When the Mn-Fe-Ni compound Mn₄FeNi₅ (C2/m) is calculated with GAM, the magnetic moment is 2.19 μB per atom.

When the Co-Pt compound CoPt (I4₁/amd) is calculated with DFT-PBEsol, the magnetic moment is 1.08 μB per atom. As measured, CoPt (L1_0, P4/mmm) has a saturation moment per atom of 0.95 μB (sample only partially ordered, neutron diffraction).